Task: estimate the DFT-PBEsol result for Y4CoNi3Sn2 in Cm (-0.5% biaxial strain in the (010) plane).
Answer: density of states within about 0.2 eV of the Fermi energy 0.666 states/eV per atom, E_strained − E_unstrained 0.438 meV atom⁻¹ and mean in-plane stress σ∥ (positive = tensile) -0.697 GPa

Q: What does DFT (LDA) give for FeMn3Ni3 in R3m?
A: The density of states within about 0.2 eV of the Fermi energy is 1.512 states/eV per atom.

Q: What does DFT-PBEsol give for Ti5Pd in P4/mmm (+0.8% [001] uniaxial strain)?
A: The density of states within about 0.2 eV of the Fermi energy is 1.247 states/eV per atom, the E_strained − E_unstrained is 0.131 meV atom⁻¹ and the uniaxial stress (+ tensile, − compressive) is 0.590 GPa.

Task: estimate the DFT-PBEsol result for TiFeRhGe in F-43m (same cell size and shape as MnFeRhGe).
Answer: density of states within about 0.2 eV of the Fermi energy 0.556 states/eV per atom, average electron speed at the Fermi level 2.026 10⁵ m/s, spin polarization P close to the Fermi level 94.77 %, elastic stiffness c11 275.5 GPa, elastic stiffness c12 278.6 GPa and elastic stiffness c44 110.3 GPa

Q: What does DFT (LDA) give for AgCo4 in I4/m ((001) plane strained biaxially by +3%, remaining dimensions unchanged)?
A: The density of states within about 0.2 eV of the Fermi energy is 1.063 states/eV per atom, the spin polarization P close to the Fermi level is -69.04 % and the maximum spin magnetic moment on a single atom is 1.669 μ_B.

Task: estimate the HISS result for Bi3S4 in R-3m (-0.8% biaxial strain in the (0001) plane).
Answer: density of states within about 0.2 eV of the Fermi energy 0.292 states/eV per atom

Task: estimate the r2SCAN+rVV10 result for Cu5Ir in P4/mmm.
Answer: density of states within about 0.2 eV of the Fermi energy 0.613 states/eV per atom

Task: estimate the DFT (r2SCAN) result for elemental silver in Fm-3m ((110) plane strained biaxially by +1.5%, remaining dimensions unchanged).
Answer: density of states within about 0.2 eV of the Fermi energy 0.263 states/eV per atom, average electron speed at the Fermi level 14.58 10⁵ m/s, E_strained − E_unstrained 5.066 meV atom⁻¹ and mean in-plane stress σ∥ (positive = tensile) 3.111 GPa

Task: estimate the r2SCAN+rVV10 result for Ta6FeBi2 in P-62m (same cell size and shape as Zr6FeBi2).
Answer: density of states within about 0.2 eV of the Fermi energy 1.132 states/eV per atom

Q: What does rSCAN give for ZnTiH6 in R-3m?
A: The density of states within about 0.2 eV of the Fermi energy is 0.294 states/eV per atom.

Q: What does DFT-PBEsol give for LiAu4Sn in F-43m?
A: The density of states within about 0.2 eV of the Fermi energy is 0.571 states/eV per atom.

Q: What does hybrid DFT (HSE06) give for BaCaMn4P4 in Pm?
A: The density of states within about 0.2 eV of the Fermi energy is 0.305 states/eV per atom, the spin polarization P close to the Fermi level is 1.92 % and the maximum spin magnetic moment on a single atom is 3.654 μ_B.